Calculated properties

When ScAsO<sub>3</sub> (space group No. 160) is calculated with SevenNet-0+D3(BJ) (machine-learned potential) (remark: without LO-TO splitting), the highest optical phonon frequency at Γ is 689 cm⁻¹. When Rb<sub>2</sub>TaSBr<sub>5</sub> (space group No. 107) (at the lattice parameters of Cs<sub>2</sub>TaSBr<sub>5</sub>) is calculated with PBEsol (remark: without LO-TO splitting), the highest optical phonon frequency at Γ is 464 cm⁻¹.